Relaxed structures from a DFT study of Br on As's site in InAl3As4 (P-43m)

They can include metastable forms and reference structures, such as a clean host or a free molecule. Learned potentials proposed many of the starting structures, and made any amorphous part.

A periodic cell (Al18As23BrIn6, charge +2), relaxed in r2SCAN:
48
Lattice="-5.7807 -5.7807 5.7807 -5.7807 5.7807 5.7807 -5.7807 0 -11.5614" pbc="T T T"
As -7.31 -1.519 -10.007
As -7.3 1.468 -7.261
Al -8.514 -2.736 -5.939
Al -8.678 2.882 -5.766
In -5.763 0.006 -5.745
Br -10.064 -4.256 -4.287
As -10.052 1.503 -4.278
As -7.279 -1.513 -4.244
Al -8.664 0.024 -2.895
Al -2.899 -0.006 -2.894
Al -11.538 2.882 -2.901
Al -5.772 2.887 -2.87
Al -11.722 -2.736 -2.74
As -7.272 -4.243 -1.503
As -15.789 -1.517 -1.531
As -10.013 -1.518 -1.517
As -4.272 -1.503 -1.505
As -13.036 1.472 -1.521
As -7.284 1.509 -1.507
As -10.077 4.265 -1.483
Al -8.673 -2.907 0.028
In -11.507 0.005 0.002
In -5.792 -0.012 -0.015
Al -8.646 2.887 0.01
As -10.057 -4.271 1.525
As -13.03 -1.518 1.467
As -7.287 -1.507 1.499
As -10.024 1.499 1.505
As -4.3 1.5 1.493
As -7.283 4.289 1.507
Al -5.78 -2.894 2.855
Al -8.654 -0.007 2.895
Al -2.925 0.024 2.879
Al -11.518 2.875 2.881
Al -5.788 2.889 2.873
Al -14.277 -0.158 3.05
As -7.31 -4.228 4.257
As -10.051 -1.499 4.27
As -4.315 -1.489 4.262
As -7.288 1.522 4.268
In -5.982 5.588 5.578
Al -8.712 -2.893 5.789
In -11.555 -0.014 5.775
In -5.788 0.041 5.771
Al -8.68 2.887 5.772
As -7.301 -1.484 7.247
As -10.064 1.51 7.269
Al -8.68 0.026 8.64

A periodic cell (Al18As23BrIn6), relaxed in r2SCAN:
48
Lattice="-5.7807 -5.7807 5.7807 -5.7807 5.7807 5.7807 -5.7807 0 -11.5614" pbc="T T T"
As -7.171 1.458 -7.338
As -10.027 4.205 -7.301
Al -8.489 -2.497 -6.005
In -5.612 0.042 -5.753
Al -8.6 2.811 -5.846
In -10.959 5.449 -5.185
Br -10.199 -3.336 -4.426
As -7.214 -1.373 -4.272
As -10.061 1.529 -4.276
Al -5.841 -2.912 -2.885
Al -8.666 0.067 -2.871
Al -5.708 2.825 -2.851
Al -11.648 2.815 -2.835
Al -11.777 -2.509 -2.699
Al -2.75 0.002 -2.75
As -7.485 -4.382 -1.703
As -4.292 -1.527 -1.516
As -10.044 -1.396 -1.418
As -13.175 1.467 -1.436
As -7.246 1.485 -1.447
As -10.094 4.128 -1.437
Al -8.655 -2.931 -0.033
In -5.742 -0.046 0.045
In -11.6 0.04 0.101
Al -8.652 2.845 0.062
As -12.985 -1.658 1.485
As -7.289 -1.549 1.509
As -4.26 1.548 1.472
As -7.28 4.279 1.516
As -9.918 -4.295 1.584
As -10.067 1.506 1.565
Al -14.706 -0.334 2.633
Al -2.848 0.052 2.777
Al -5.827 -2.949 2.95
Al -8.677 -0.038 2.889
Al -5.786 2.884 2.881
As -4.297 -1.364 4.141
As -10.022 -1.532 4.293
As -7.303 1.501 4.251
As -7.033 -4.433 4.537
In -11.66 -0.013 5.67
Al -8.589 -2.929 5.759
In -5.776 0.044 5.769
Al -8.702 2.869 5.761
As -10.173 1.513 7.223
As -7.395 -1.346 7.274
As -7.307 4.205 7.291
Al -8.833 0.054 8.659

A periodic cell (Al18As23BrIn6, charge -2), relaxed in r2SCAN:
48
Lattice="-5.7807 -5.7807 5.7807 -5.7807 5.7807 5.7807 -5.7807 0 -11.5614" pbc="T T T"
Al -8.57 -0.073 -8.667
As -7.181 1.491 -7.307
As -10.061 4.195 -7.272
Al -7.926 -2.06 -6.582
Al -8.626 2.804 -5.814
In -11.525 0.039 -5.75
In -5.679 -0.018 -5.747
In -10.908 5.513 -5.136
Br -10.262 -3.29 -4.42
As -7.292 -1.426 -4.247
As -10.107 1.585 -4.206
Al -5.865 -2.89 -2.894
Al -8.678 0.066 -2.884
Al -2.776 0.007 -2.756
Al -5.717 2.808 -2.843
Al -11.767 -2.543 -2.747
Al -11.8 2.951 -2.684
As -7.474 -4.382 -1.682
As -4.307 -1.535 -1.519
As -10.045 -1.406 -1.439
As -13.22 1.364 -1.432
As -7.239 1.464 -1.428
As -10.034 4.143 -1.413
Al -8.689 -2.932 -0.045
In -11.609 0.004 0.067
In -5.723 -0.041 0.083
Al -8.631 2.836 0.077
As -12.981 -1.664 1.502
As -7.317 -1.564 1.493
As -4.215 1.503 1.533
As -7.27 4.272 1.537
As -9.945 -4.305 1.574
As -10.088 1.497 1.559
Al -14.672 -0.308 2.655
Al -8.693 -0.047 2.885
Al -5.778 2.854 2.893
Al -5.871 -2.954 2.951
As -4.379 -1.424 4.164
As -10.039 -1.543 4.298
As -7.304 1.465 4.251
As -7.069 -4.45 4.525
In -11.65 -0.004 5.694
Al -8.699 2.856 5.733
Al -8.608 -2.95 5.769
As -7.419 -1.365 7.25
As -10.164 1.515 7.243
As -7.297 4.22 7.203
Al -8.829 -0.006 8.666

A periodic cell (Al18As23BrIn6, charge -2, atomic moments summing to 0.8 μB), relaxed in r2SCAN with forces of up to 0.11 eV/Å left:
48
Lattice="-5.7807 -5.7807 5.7807 -5.7807 5.7807 5.7807 -5.7807 0 -11.5614" pbc="T T T"
As -7.191 1.454 -7.33
Al -8.071 -2.22 -6.415
In -11.556 0.01 -5.751
In -5.638 0 -5.766
Al -8.624 2.812 -5.842
Br -10.194 -3.157 -4.441
As -10.063 1.523 -4.255
As -7.212 -1.413 -4.241
Al -8.674 0.028 -2.873
Al -5.735 2.822 -2.869
Al -5.828 -2.917 -2.848
Al -2.773 0.009 -2.768
Al -11.679 2.83 -2.801
Al -11.743 -2.573 -2.748
As -7.443 -4.378 -1.649
As -4.281 -1.529 -1.5
As -13.144 1.372 -1.458
As -10.058 -1.413 -1.406
As -7.253 1.467 -1.45
As -10.059 4.125 -1.45
Al -8.655 -2.927 -0.033
In -5.747 -0.051 0.051
In -11.607 -0.004 0.134
Al -8.658 2.835 0.06
In -16.776 -0.16 0.584
As -13.041 -1.65 1.523
As -7.305 -1.548 1.516
As -4.251 1.514 1.485
As -7.279 4.263 1.522
As -9.944 -4.293 1.56
As -10.066 1.495 1.581
Al -14.742 -0.196 2.632
Al -2.845 -0.023 2.813
Al -8.686 -0.044 2.912
Al -5.784 2.853 2.884
Al -5.852 -2.954 2.955
As -4.353 -1.39 4.143
As -10.053 -1.539 4.298
As -7.305 1.479 4.275
As -4.303 4.181 4.281
As -7.081 -4.436 4.514
Al -8.619 -2.945 5.749
In -11.637 0.019 5.715
Al -8.7 2.856 5.785
As -7.428 -1.384 7.278
As -10.143 1.511 7.281
As -7.303 4.186 7.265
Al -8.838 -0.006 8.694

A periodic cell (Al18As23BrIn6, charge -4), relaxed in r2SCAN:
48
Lattice="-5.7807 -5.7807 5.7807 -5.7807 5.7807 5.7807 -5.7807 0 -11.5614" pbc="T T T"
As -7.083 -1.26 -10.211
As -7.39 1.471 -7.279
Al -8.952 -3.084 -6.031
Al -8.762 2.915 -5.851
In -5.868 -0.088 -5.791
In -11.24 -4.531 -5.437
As -7.444 -1.672 -4.389
As -10.072 1.508 -4.268
Br -9.267 -4.895 -3.471
Al -11.845 -3.067 -3.167
Al -11.671 2.904 -2.971
Al -5.802 -2.866 -2.909
Al -8.732 -0.146 -2.949
Al -2.853 0.026 -2.903
Al -5.82 2.857 -2.904
As -10.195 -1.67 -1.673
As -7.335 1.403 -1.584
As -4.24 -1.475 -1.536
As -13.036 1.454 -1.547
As -10.203 4.091 -1.453
As -7.066 -4.173 -1.293
As -15.997 -1.288 -1.291
Al -8.711 -2.879 -0.07
Al -8.575 2.949 -0.082
In -11.52 -0.071 -0.043
In -5.786 0.005 -0.031
As -12.996 -1.673 1.376
As -10.061 -4.331 1.467
As -7.385 -1.418 1.454
As -10.034 1.534 1.464
As -4.301 1.597 1.469
As -7.236 4.277 1.556
Al -2.862 0.026 2.75
Al -5.873 -2.782 2.836
Al -8.709 0.07 2.9
Al -5.714 2.994 3.015
Al -13.767 -0.708 3.6
As -4.328 -1.368 4.126
As -7.319 -4.193 4.225
As -10.114 -1.463 4.228
As -7.307 1.572 4.291
Al -8.717 -2.818 5.696
In -5.805 0.033 5.776
Al -8.573 3.04 5.841
In -11.427 0.024 5.926
As -7.466 -1.372 7.244
As -9.984 1.662 7.377
Al -8.78 0.029 8.766

A periodic cell (Al18As23BrIn6, charge -4, atomic moments summing to 0.7 μB), relaxed in r2SCAN with forces of up to 0.10 eV/Å left:
48
Lattice="-5.7807 -5.7807 5.7807 -5.7807 5.7807 5.7807 -5.7807 0 -11.5614" pbc="T T T"
As -7.089 -1.319 -10.18
As -7.294 1.531 -7.364
Al -9.125 -3.03 -5.868
Al -8.728 2.868 -5.867
In -5.891 -0.067 -5.822
In -11.325 -4.727 -5.535
As -7.427 -1.633 -4.36
As -10.071 1.496 -4.275
Br -9.291 -4.779 -3.492
Al -11.681 -3.024 -3.334
Al -5.814 -2.858 -2.891
Al -8.719 -0.101 -2.93
Al -2.869 0.009 -2.923
Al -5.769 2.821 -2.936
Al -11.642 2.873 -2.925
Al -14.536 0.051 -2.769
As -10.171 -1.628 -1.647
As -7.308 1.443 -1.552
As -4.241 -1.481 -1.519
As -13.109 1.539 -1.454
As -10.121 4.107 -1.414
As -7.071 -4.22 -1.278
As -15.967 -1.346 -1.326
Al -8.717 -2.878 -0.063
In -11.558 -0.043 -0.064
In -5.765 0.027 -0.02
Al -8.64 2.848 0.018
As -10.065 -4.351 1.441
As -12.986 -1.667 1.411
As -7.378 -1.413 1.438
As -10.075 1.493 1.513
As -4.275 1.587 1.459
As -7.242 4.255 1.534
Al -5.874 -2.767 2.829
Al -2.828 0.043 2.761
Al -8.699 0.049 2.911
Al -5.713 2.949 2.988
Al -13.828 -0.593 3.507
As -4.324 -1.351 4.11
As -7.378 -4.162 4.161
As -10.125 -1.464 4.229
As -7.303 1.549 4.288
Al -8.72 -2.808 5.697
In -5.798 0.004 5.778
Al -8.575 3 5.84
In -11.406 0.028 5.953
As -7.473 -1.358 7.244
As -9.999 1.649 7.387

A periodic cell (Al18As23BrIn6, charge -3, atomic moments summing to 0.3 μB), relaxed in r2SCAN with forces of up to 0.13 eV/Å left:
48
Lattice="-5.7807 -5.7807 5.7807 -5.7807 5.7807 5.7807 -5.7807 0 -11.5614" pbc="T T T"
As -7.088 -1.259 -10.179
As -7.377 1.5 -7.277
Al -8.989 -3.096 -6.018
In -5.879 -0.084 -5.809
Al -8.757 2.927 -5.825
In -11.309 -4.612 -5.504
As -7.439 -1.668 -4.383
As -10.069 1.503 -4.278
Br -9.315 -4.772 -3.498
Al -11.836 -3.078 -3.208
Al -11.599 2.929 -2.958
Al -5.821 -2.891 -2.903
Al -8.722 -0.118 -2.946
Al -2.862 -0.005 -2.92
Al -5.779 2.815 -2.926
Al -14.523 0.052 -2.796
As -10.185 -1.667 -1.681
As -7.316 1.42 -1.556
As -4.26 -1.483 -1.536
As -13.017 1.505 -1.538
As -10.093 4.126 -1.411
As -7.067 -4.245 -1.276
As -15.971 -1.284 -1.312
Al -8.729 -2.905 -0.073
In -11.534 -0.069 -0.071
In -5.764 0.025 -0.011
Al -8.633 2.833 0.018
As -12.98 -1.64 1.43
As -7.387 -1.429 1.427
As -10.073 -4.357 1.455
As -10.07 1.476 1.5
As -4.286 1.597 1.481
As -7.24 4.261 1.519
Al -5.881 -2.777 2.826
Al -2.866 0.036 2.783
Al -8.695 0.036 2.912
Al -5.722 2.984 3
Al -13.828 -0.558 3.499
As -4.343 -1.368 4.137
As -7.355 -4.184 4.187
As -10.126 -1.475 4.231
As -7.305 1.563 4.286
Al -8.723 -2.82 5.699
In -5.812 0.034 5.776
Al -8.567 3.036 5.828
In -11.376 0.03 5.965
As -7.462 -1.369 7.239
As -9.972 1.677 7.383

A periodic cell (Al18As23BrIn6, charge -1, atomic moments summing to 0.3 μB), relaxed in r2SCAN with forces of up to 0.12 eV/Å left:
48
Lattice="-5.7807 -5.7807 5.7807 -5.7807 5.7807 5.7807 -5.7807 0 -11.5614" pbc="T T T"
As -7.183 1.465 -7.325
As -10.056 4.218 -7.268
Al -8.09 -2.212 -6.402
In -11.552 0.023 -5.764
Al -8.61 2.813 -5.84
In -5.662 0.007 -5.736
In -10.933 5.512 -5.133
Br -10.209 -3.277 -4.451
As -10.067 1.538 -4.26
As -7.247 -1.409 -4.234
Al -5.846 -2.907 -2.874
Al -8.679 0.051 -2.867
Al -11.744 -2.574 -2.762
Al -2.773 0.008 -2.751
Al -11.678 2.834 -2.796
Al -5.724 2.818 -2.849
As -7.48 -4.384 -1.682
As -4.297 -1.529 -1.5
As -13.159 1.392 -1.468
As -10.06 -1.417 -1.427
As -7.254 1.474 -1.436
As -10.08 4.133 -1.423
Al -8.678 -2.93 -0.036
In -11.6 0.012 0.095
In -5.743 -0.04 0.069
Al -8.652 2.843 0.071
As -12.999 -1.652 1.5
As -7.309 -1.557 1.506
As -4.249 1.543 1.497
As -7.284 4.276 1.531
As -9.939 -4.297 1.579
As -10.077 1.498 1.569
Al -14.698 -0.303 2.659
Al -2.852 0.008 2.83
Al -8.684 -0.039 2.896
Al -5.787 2.879 2.899
Al -5.859 -2.959 2.951
As -4.357 -1.391 4.137
As -10.04 -1.536 4.292
As -7.302 1.486 4.265
As -7.061 -4.444 4.533
In -11.657 -0.012 5.69
Al -8.603 -2.935 5.755
Al -8.693 2.87 5.766
As -10.17 1.513 7.237
As -7.413 -1.373 7.27
As -7.298 4.218 7.278
Al -8.834 0.017 8.66

A periodic cell (Al18As23BrIn6, charge +1, atomic moments summing to 0.2 μB), relaxed in r2SCAN:
48
Lattice="-5.7807 -5.7807 5.7807 -5.7807 5.7807 5.7807 -5.7807 0 -11.5614" pbc="T T T"
As -7.313 -1.529 -9.996
As -7.296 1.481 -7.262
Al -8.505 -2.705 -5.953
In -5.763 -0.004 -5.762
Al -8.665 2.883 -5.761
Br -10.069 -4.248 -4.298
As -10.055 1.492 -4.281
As -7.269 -1.507 -4.243
Al -8.666 0.019 -2.896
Al -2.887 0 -2.891
Al -11.535 2.884 -2.891
Al -5.766 2.874 -2.876
Al -11.734 -2.706 -2.734
As -7.289 -4.266 -1.52
As -15.776 -1.523 -1.528
As -10.014 -1.513 -1.508
As -4.272 -1.498 -1.505
As -13.036 1.485 -1.522
As -7.285 1.506 -1.505
As -10.059 4.256 -1.482
Al -8.667 -2.916 0.021
In -11.519 0 -0.001
In -5.783 0.001 -0.006
Al -8.646 2.878 0.017
As -10.05 -4.28 1.514
As -13.024 -1.525 1.479
As -7.292 -1.5 1.497
As -10.036 1.498 1.51
As -4.29 1.507 1.503
As -7.279 4.287 1.509
Al -5.79 -2.894 2.854
Al -8.656 0.005 2.9
Al -2.912 0.018 2.888
Al -11.526 2.869 2.89
Al -5.782 2.899 2.884
Al -14.321 -0.149 2.999
As -4.311 -1.486 4.243
As -7.301 -4.237 4.267
As -10.054 -1.497 4.267
As -7.28 1.524 4.274
In -5.982 5.556 5.583
Al -8.714 -2.893 5.781
In -11.56 -0.005 5.775
In -5.791 0.014 5.771
Al -8.675 2.894 5.772
As -7.323 -1.481 7.252
As -10.066 1.514 7.272
Al -8.68 0.025 8.649

A periodic cell (Al18As23BrIn6, charge +1, atomic moments summing to 0.2 μB), relaxed in r2SCAN:
48
Lattice="-5.7807 -5.7807 5.7807 -5.7807 5.7807 5.7807 -5.7807 0 -11.5614" pbc="T T T"
As -7.309 -1.519 -10.018
As -7.318 1.466 -7.245
Al -8.506 -2.732 -5.943
In -5.76 -0.01 -5.769
Al -8.675 2.885 -5.763
Br -9.993 -4.298 -4.317
As -7.274 -1.501 -4.256
As -10.062 1.497 -4.276
Al -8.668 0.02 -2.899
Al -2.894 0 -2.9
Al -11.542 2.893 -2.895
Al -5.769 2.879 -2.879
Al -11.862 -2.596 -2.619
As -7.281 -4.265 -1.509
As -15.788 -1.528 -1.537
As -10.02 -1.501 -1.506
As -4.272 -1.497 -1.508
As -13.031 1.487 -1.525
As -7.285 1.507 -1.505
As -10.053 4.268 -1.498
Al -8.67 -2.907 0.014
In -11.525 -0.001 0
In -5.786 -0.004 -0.011
Al -8.647 2.888 0.01
As -10.055 -4.276 1.505
As -13.03 -1.525 1.477
As -7.295 -1.496 1.497
As -10.045 1.514 1.504
As -4.288 1.501 1.494
As -7.275 4.292 1.503
Al -5.794 -2.885 2.861
Al -8.666 0.013 2.891
Al -2.914 0.009 2.884
Al -11.535 2.881 2.89
Al -5.788 2.887 2.874
Al -14.306 -0.137 2.994
As -7.303 -4.244 4.265
As -10.053 -1.497 4.264
As -4.303 -1.495 4.256
As -7.284 1.519 4.274
In -5.972 5.562 5.573
Al -8.708 -2.893 5.777
In -11.55 -0.003 5.776
In -5.781 0.018 5.767
Al -8.682 2.89 5.769
As -7.334 -1.458 7.238
As -10.073 1.524 7.277
Al -8.684 0.028 8.65

A periodic cell (Al18As23BrIn6, charge -2), relaxed in r2SCAN with forces of up to 0.22 eV/Å left:
48
Lattice="-5.7807 -5.7807 5.7807 -5.7807 5.7807 5.7807 -5.7807 0 -11.5614" pbc="T T T"
As -7.107 -1.261 -10.222
As -7.391 1.53 -7.311
Al -9.024 -3.067 -6.12
In -5.893 -0.035 -5.842
Al -8.781 2.938 -5.837
In -11.342 -4.646 -5.58
As -7.445 -1.639 -4.447
As -10.084 1.504 -4.314
Br -9.121 -4.573 -3.757
Al -11.848 -3.102 -3.267
Al -5.862 -2.915 -2.959
Al -8.731 -0.101 -2.992
Al -5.744 2.767 -2.956
Al -11.59 2.949 -3.011
Al -2.892 -0.039 -2.948
As -10.186 -1.678 -1.733
As -4.309 -1.509 -1.565
As -7.33 1.439 -1.583
As -13.016 1.535 -1.58
As -10.06 4.191 -1.462
As -15.975 -1.267 -1.34
Al -8.748 -2.927 -0.12
In -11.551 -0.069 -0.125
In -5.779 0.034 -0.035
Al -8.669 2.817 -0.003
As -10.061 -4.371 1.413
As -12.954 -1.657 1.44
As -7.398 -1.451 1.374
As -4.302 1.602 1.445
As -10.104 1.464 1.455
As -7.255 4.245 1.483
Al -2.874 0.053 2.741
Al -5.9 -2.799 2.789
Al -8.708 0.026 2.855
Al -5.735 2.978 2.975
Al -13.945 -0.428 3.318
As -7.392 -4.204 4.141
As -4.371 -1.345 4.069
As -10.14 -1.473 4.192
As -7.324 1.551 4.239
As -12.863 1.457 4.48
Al -8.742 -2.83 5.656
In -5.829 0.034 5.734
Al -8.586 3.022 5.783
In -11.365 0.008 5.965
As -7.462 -1.388 7.187
As -9.972 1.662 7.352
Al -8.724 0.044 8.724

A periodic cell (Al18As23BrIn6, charge -2), relaxed in r2SCAN with forces of up to 0.14 eV/Å left:
48
Lattice="-5.7807 -5.7807 5.7807 -5.7807 5.7807 5.7807 -5.7807 0 -11.5614" pbc="T T T"
Al -8.555 0.013 -8.751
As -7.165 1.592 -7.454
As -10.02 4.235 -7.312
In -11.093 -5.271 -6.03
In -5.945 -0.117 -5.851
Al -8.636 2.805 -5.853
Al -9.584 -2.936 -5.494
As -12.836 4.455 -4.435
As -7.488 -1.667 -4.315
As -4.344 1.373 -4.344
As -10.05 1.468 -4.3
Al -11.324 -2.58 -3.365
Br -9.935 -4.888 -3.309
Al -5.855 -2.923 -2.913
Al -8.67 -0.045 -2.888
Al -2.919 -0.037 -2.92
Al -14.447 0.056 -2.851
Al -5.749 2.798 -2.928
Al -11.613 2.852 -2.921
As -10.091 -1.487 -1.495
As -4.299 -1.544 -1.535
As -7.275 1.472 -1.501
As -13.225 1.624 -1.418
As -10.076 3.998 -1.301
In -11.647 0.059 -0.074
Al -8.749 -2.957 -0.028
In -5.774 -0.036 -0.018
Al -8.647 2.721 0.147
As -7.372 -1.499 1.441
As -12.997 -1.614 1.47
As -4.275 1.48 1.476
As -7.251 4.249 1.519
As -10.11 1.404 1.583
Al -5.864 -2.821 2.844
Al -8.7 -0.044 2.93
Al -5.751 2.869 2.897
Al -14.106 -0.518 3.35
As -4.307 -1.425 4.139
As -7.372 -4.255 4.189
As -7.329 1.538 4.244
As -10.097 -1.552 4.271
As -12.977 1.425 4.398
Al -8.702 -2.901 5.749
In -5.783 0.03 5.689
Al -8.586 2.992 5.806
In -11.432 0.003 5.893
As -7.419 -1.364 7.177
As -10.018 1.61 7.333

A periodic cell (Al18As23BrIn6, charge -2), relaxed in r2SCAN with forces of up to 0.16 eV/Å left:
48
Lattice="-5.7807 -5.7807 5.7807 -5.7807 5.7807 5.7807 -5.7807 0 -11.5614" pbc="T T T"
As -7.079 -1.254 -10.172
As -7.37 1.525 -7.267
Al -9.014 -3.078 -6.047
In -5.88 -0.069 -5.809
Al -8.76 2.937 -5.797
In -11.348 -4.617 -5.536
As -7.44 -1.665 -4.386
As -4.279 1.402 -4.335
As -10.063 1.5 -4.273
Br -9.354 -4.651 -3.53
Al -11.868 -3.064 -3.228
Al -11.563 2.943 -2.961
Al -8.719 -0.104 -2.943
Al -2.873 -0.037 -2.916
Al -5.735 2.774 -2.924
Al -14.511 0.064 -2.785
As -10.188 -1.667 -1.687
As -4.282 -1.51 -1.527
As -7.304 1.431 -1.544
As -13.006 1.541 -1.53
As -10.03 4.135 -1.38
As -15.961 -1.274 -1.298
Al -8.743 -2.932 -0.088
In -11.532 -0.054 -0.08
In -5.753 0.027 0.001
Al -8.632 2.784 0.067
As -7.387 -1.451 1.403
As -12.949 -1.634 1.481
As -10.08 1.449 1.517
As -4.279 1.591 1.49
As -7.226 4.247 1.524
Al -5.889 -2.786 2.822
Al -2.858 0.044 2.794
Al -8.685 0.012 2.907
Al -11.616 2.86 2.867
Al -5.708 2.974 3.013
Al -13.935 -0.448 3.383
As -4.357 -1.358 4.124
As -7.377 -4.194 4.17
As -10.122 -1.484 4.238
As -7.305 1.553 4.279
As -12.849 1.459 4.505
Al -8.722 -2.833 5.708
In -5.813 0.037 5.776
Al -8.557 3.029 5.827
In -11.344 0.015 5.995
As -7.473 -1.355 7.232
As -9.964 1.678 7.39

A periodic cell (Al36As47BrIn12, charge +2), relaxed in r2SCAN:
96
Lattice="5.7807 11.5614 5.7807 5.7807 5.7807 -11.5614 -5.7807 11.5614 -5.7807" pbc="T T T"
As 1.48 15.829 -13.029
In -0.005 11.572 -11.562
Al -2.88 14.462 -11.568
Al 2.908 14.444 -11.531
In 0.008 17.363 -11.509
Al 2.887 20.228 -11.522
As 4.27 10.089 -10.089
As 1.506 13.065 -10.051
As 4.288 15.848 -10.051
As 4.281 21.624 -10.052
As -1.505 15.837 -10.048
As 1.517 18.853 -10.025
Al -0.008 8.682 -8.659
Al 2.888 11.578 -8.654
Al 0.024 14.468 -8.675
Al 5.786 14.464 -8.658
Al 2.902 17.336 -8.655
Al 0.007 20.244 -8.657
Al 5.779 20.233 -8.665
Al 2.89 23.114 -8.663
Al 5.801 25.986 -8.667
Al 5.611 8.849 -8.502
As 4.263 7.267 -7.266
As 1.514 10.056 -7.286
As 7.31 10.062 -7.274
As -1.485 13.049 -7.299
As 4.279 13.079 -7.285
As 1.509 15.841 -7.272
As 7.285 15.853 -7.272
As 4.27 18.859 -7.287
As 1.508 21.62 -7.273
As 7.28 21.623 -7.28
As 4.273 24.638 -7.295
Al -2.722 14.628 -5.948
In -0.002 5.791 -5.785
Al 2.887 8.687 -5.757
In 0.052 11.583 -5.773
In 5.774 11.586 -5.765
Al 8.65 14.439 -5.781
Al 2.905 14.463 -5.774
In 0.018 17.368 -5.788
In 5.772 17.357 -5.778
Al 2.896 20.237 -5.775
Al 8.636 20.239 -5.763
As 1.51 7.285 -4.275
As -1.466 10.049 -4.302
As 4.29 10.061 -4.274
Br -4.265 13.078 -4.266
As 1.537 13.073 -4.264
As 7.292 13.068 -4.26
As -1.491 15.844 -4.253
As 4.288 15.84 -4.274
As 1.52 18.849 -4.267
As 7.277 18.86 -4.261
As 4.281 21.627 -4.273
As 10.045 15.82 -4.235
Al -2.88 5.765 -2.879
Al 2.907 5.798 -2.893
Al 0.03 8.663 -2.872
Al 2.907 11.555 -2.879
Al 0.04 14.447 -2.893
Al 5.784 14.457 -2.883
Al 2.899 17.333 -2.89
Al 8.642 17.352 -2.889
Al -0.002 20.22 -2.911
Al 2.89 23.133 -2.918
Al -2.706 11.377 -2.707
As 1.475 4.308 -1.51
As -1.514 7.304 -1.514
As 4.277 7.298 -1.502
As 1.513 10.066 -1.493
As -1.504 13.099 -1.504
As 4.274 13.077 -1.509
As 1.51 15.843 -1.499
As 7.288 15.845 -1.499
As -1.503 18.86 -1.502
As 4.265 18.858 -1.506
As 1.546 21.6 -1.516
In 0.011 5.846 0.01
Al 2.904 8.682 0.006
In 0.019 11.563 0.017
In 5.784 11.576 -0.008
Al 2.896 14.453 -0.001
In -0.001 17.343 0
Al 2.893 20.205 0.022
As 1.521 7.313 1.521
As 4.288 10.073 1.504
As 1.51 13.082 1.51
As 7.299 13.079 1.498
As 4.282 15.842 1.5
As 1.516 18.834 1.518
Al 2.89 5.806 2.889
Al 2.874 11.555 2.876
Al 5.797 14.459 2.858
As 4.248 13.127 4.249
In 5.567 11.367 5.568

A periodic cell (Al36As47BrIn12), relaxed in r2SCAN:
96
Lattice="5.7807 11.5614 5.7807 5.7807 5.7807 -11.5614 -5.7807 11.5614 -5.7807" pbc="T T T"
As 1.46 15.715 -13.007
In 0.032 17.345 -11.57
Al 2.89 20.173 -11.616
Al 2.901 14.418 -11.523
As 4.151 10.18 -10.093
As -1.502 15.844 -10.086
As 4.293 15.843 -10.07
As 1.528 18.841 -10.05
As 4.287 21.554 -10.093
As 1.455 13.086 -10.042
Al -0.022 14.475 -8.666
Al 5.8 14.482 -8.662
Al 2.909 17.323 -8.667
Al 0.014 20.232 -8.675
Al 5.805 20.195 -8.681
Al 2.894 23.046 -8.683
Al 2.81 11.621 -8.65
Al 5.722 25.915 -8.616
Al 5.556 9.045 -8.489
As 4.308 7.301 -7.312
As 1.48 10.061 -7.288
As -1.529 13.082 -7.258
As 4.265 13.095 -7.296
As 1.507 15.836 -7.283
As 7.317 15.844 -7.272
As 4.286 18.835 -7.282
As 1.508 21.589 -7.267
As 7.328 21.557 -7.285
As 4.255 24.516 -7.253
As 7.292 10.153 -7.208
Al -2.707 14.825 -6.009
Al 2.901 8.696 -5.805
In -0.008 11.562 -5.754
Al 2.888 14.45 -5.771
Al 8.69 14.453 -5.77
In 5.797 17.335 -5.768
In 0.073 17.427 -5.799
Al 8.757 20.137 -5.819
Al 2.925 20.225 -5.764
In 5.824 23.053 -5.769
Al 2.899 25.966 -5.774
In 5.764 11.647 -5.715
In -5.146 11.219 -5.15
Br -4.43 14.004 -4.435
As 1.523 7.307 -4.331
As -1.441 9.931 -4.326
As 4.282 10.058 -4.277
As 1.507 13.059 -4.262
As 4.296 15.809 -4.277
As -1.425 15.936 -4.276
As 7.32 18.837 -4.274
As 7.325 13.078 -4.231
As 10.056 15.79 -4.229
As 1.555 18.861 -4.24
As 4.3 21.602 -4.247
Al -3.136 11.239 -3.143
Al 2.916 5.842 -2.974
Al 0.043 8.636 -2.882
Al 2.895 11.546 -2.881
Al -0.056 14.392 -2.896
Al 5.799 14.444 -2.862
Al 2.883 17.266 -2.89
Al 8.686 17.324 -2.893
Al 0.014 20.233 -2.873
Al 5.792 20.184 -2.885
Al 2.891 23.106 -2.881
As -1.707 12.959 -1.708
As 1.474 4.4 -1.635
As -1.513 7.289 -1.516
As 4.271 7.313 -1.518
As 1.497 10.064 -1.494
As 4.282 13.054 -1.5
As 1.473 15.77 -1.501
As 7.319 15.82 -1.485
As 4.312 18.737 -1.528
As -1.489 18.851 -1.491
As 1.556 21.572 -1.51
In -0.077 11.607 -0.08
Al 2.947 20.134 -0.061
In 0.007 5.82 0.002
Al 2.904 8.703 0.015
In 5.796 11.554 0.013
Al 2.882 14.413 0.021
In 0.012 17.318 0.006
In 5.795 17.273 0.038
As 1.517 7.311 1.511
As 4.294 10.063 1.534
As 1.52 13.006 1.517
As 7.292 13.056 1.533
As 4.28 15.776 1.543
As 1.514 18.834 1.512
Al 2.899 5.819 2.897
Al 2.896 17.31 2.892
Al 3.002 11.597 3
Al 5.747 14.356 2.971
As 4.528 12.875 4.523
